Calculated properties

1. amorphous 1:4:1 indium-gallium-zinc oxide, O atom (bonded to 2 Ga and 2 Zn; 2.87 Å from the defect) at an O vacancy (charge +2; the missing O was bonded to 1 Ga and 2 Zn; nearest metals Ga at 2.2 Å, Zn at 2.4 Å, Zn at 2.6 Å, Ga at 3.2 Å and Ga at 3.5 Å): LAK on r2SCAN geometries (remark: such values missed their lab check; a learned potential made the glass; includes a lasting rearrangement of the glass) ¹⁷O C_Q 3.17 MHz
2. amorphous Ga-Zn oxide (Ga:Zn = 2:1), O atom (bonded to 1 Ga and 2 Zn; 3.68 Å from the defect) at interstitial H (charge +1; as a hydroxyl; nearest metals Ga at 2.3 Å, Zn at 2.6 Å, Zn at 2.6 Å, Ga at 3.0 Å and Zn at 3.3 Å): r2SCAN meta-GGA (remark: such values missed their lab check; a learned potential made the glass) ¹⁷O C_Q 4.54 MHz, EFG asymmetry parameter η 0.35
3. amorphous InGaZnO₄ (a-InGaZnO₄), O atom (bonded to 1 In, 2 Ga and 1 Zn; 3.25 Å from the defect) at interstitial H (charge -1; as H on metal; nearest metals In at 1.8 Å, In at 2.2 Å, Zn at 2.4 Å, Ga at 3.1 Å and Ga at 3.3 Å): LAK on r2SCAN geometries (remark: such values missed their lab check; a learned potential made the glass; usually not the lowest form at this charge; includes a lasting rearrangement of the glass) ¹⁷O C_Q -2.15 MHz
4. amorphous GaZnO_x (Ga/Zn = 1/1), O atom (bonded to 2 Ga and 1 Zn at 1.84 to 1.96 Å), defect-free quenched configuration #5: LAK on r2SCAN geometries (remark: such values missed their lab check; a learned potential made the glass) ¹⁷O C_Q 4.03 MHz
5. amorphous InGaO_x (In/Ga = 2/1), O atom (bonded to 3 In and 1 Ga; 2.91 Å from the defect) at interstitial H (charge -1; as H on metal; nearest metals Ga at 1.7 Å, In at 1.9 Å, Ga at 3.0 Å, In at 3.2 Å and In at 3.4 Å): LAK on r2SCAN geometries (remark: such values missed their lab check; a learned potential made the glass; the structure isn't a minimum in HSE06; usually not the lowest form at this charge) ¹⁷O C_Q -1.83 MHz
6. amorphous In-Ga oxide (In:Ga = 1:5), O atom (bonded to 3 Ga; 3.00 Å from the defect) at an O vacancy (charge 0; the missing O was bonded to 1 In and 2 Ga; nearest metals In at 1.8 Å, Ga at 1.8 Å, Ga at 3.0 Å, Ga at 3.1 Å and Ga at 3.5 Å): r2SCAN meta-GGA (remark: such values missed their lab check; a learned potential made the glass) ¹⁷O C_Q 4.27 MHz, EFG asymmetry parameter η 0.71
7. amorphous 2:3:1 indium-gallium-zinc oxide, O atom (bonded to 2 In and 1 Ga; 2.24 Å from the defect) at an O vacancy (charge +2; the missing O was bonded to 1 In and 2 Ga; nearest metals Ga at 1.9 Å, In at 2.0 Å, Ga at 2.2 Å, In at 2.9 Å and Ga at 3.6 Å): r2SCAN meta-GGA (remark: such values missed their lab check; a learned potential made the glass; includes a lasting rearrangement of the glass) ¹⁷O C_Q 6.58 MHz, EFG asymmetry parameter η 0.17
8. amorphous In-Ga-Zn oxide (In:Ga:Zn = 3:2:1), O atom (bonded to 2 In and 2 Ga; 2.68 Å from the defect) at an O vacancy holding two H (charge +2; as one H on metal and a hydroxyl; the missing O was bonded to 2 In and 2 Ga; nearest metals Ga at 1.7 Å, In at 2.3 Å, In at 2.4 Å, Ga at 2.6 Å and In at 3.5 Å): LAK on r2SCAN geometries (remark: such values missed their lab check; a learned potential made the glass) ¹⁷O C_Q 3.43 MHz
9. amorphous In-Ga oxide (In:Ga = 3:1), O atom (bonded to 4 In; 3.55 Å from the defect) at an O vacancy (charge +2; the missing O was bonded to 3 In and 1 Ga; nearest metals In at 2.0 Å, In at 2.0 Å, Ga at 2.2 Å, In at 2.6 Å and Ga at 3.7 Å): LAK on r2SCAN geometries (remark: such values missed their lab check; a learned potential made the glass) ¹⁷O C_Q -3.22 MHz
10. amorphous GaZnO_x (Ga/Zn = 1/2), O atom (bonded to 1 Ga and 3 Zn; 3.58 Å from the defect) at an O vacancy (charge +2; the missing O was bonded to 1 Ga and 2 Zn; nearest metals Zn at 2.0 Å, Ga at 2.0 Å, Zn at 2.2 Å, Ga at 3.2 Å and Zn at 3.2 Å): HSE06 on r2SCAN geometries (remark: such values missed their lab check; a learned potential made the glass; includes a lasting rearrangement of the glass) ¹⁷O C_Q 3.20 MHz
11. amorphous In₂O₃ (a-In₂O₃), O atom (bonded to 3 In; 2.69 Å from the defect) at interstitial H (charge -1; as a hydroxyl; nearest metals In at 2.6 Å, In at 2.7 Å, In at 2.8 Å, In at 3.5 Å and In at 3.6 Å): LAK on r2SCAN geometries (remark: such values missed their lab check; a learned potential made the glass; the structure isn't a minimum in HSE06; it may ionize in a larger cell; metals trap two of the electrons, and in HSE06 such forms are almost never as stable as charge +1; includes a lasting rearrangement of the glass) ¹⁷O C_Q 4.98 MHz
12. amorphous InZnO_x (In/Zn = 1/2), O atom (bonded to 3 Zn; 1.52 Å from the defect) at interstitial H (charge +1; as a hydroxyl; nearest metals Zn at 2.3 Å, Zn at 2.4 Å, Zn at 2.6 Å, Zn at 2.6 Å and Zn at 2.6 Å): LAK on r2SCAN geometries (remark: such values missed their lab check; a learned potential made the glass) ¹⁷O C_Q 2.84 MHz
13. amorphous 3:1:1 indium-gallium-zinc oxide, O atom (bonded to 2 In and 1 Zn at 1.91 to 2.12 Å), defect-free quenched configuration #6: LAK on r2SCAN geometries (remark: such values missed their lab check; a learned potential made the glass) ¹⁷O C_Q 3.89 MHz
14. amorphous GaZnO_x (Ga/Zn = 5/1), O atom (bonded to 3 Ga at 1.81 to 2.00 Å), defect-free quenched configuration #6: LAK on r2SCAN geometries (remark: such values missed their lab check; a learned potential made the glass) ¹⁷O C_Q 4.81 MHz
15. amorphous InGaO_x (In/Ga = 1/2), O atom (bonded to 1 In and 2 Ga; 2.68 Å from the defect) at interstitial H (charge +1; as a hydroxyl; nearest metals Ga at 2.4 Å, Ga at 2.5 Å, In at 2.5 Å, Ga at 2.6 Å and In at 2.8 Å): LAK on r2SCAN geometries (remark: such values missed their lab check; a learned potential made the glass) ¹⁷O C_Q 5.22 MHz
16. amorphous In-Ga-Zn oxide (In:Ga:Zn = 10:1:1), O atom (bonded to 4 In at 2.13 to 2.32 Å), defect-free, quenched sample 5: LAK on r2SCAN geometries (remark: such values missed their lab check; a learned potential made the glass) ¹⁷O C_Q -0.71 MHz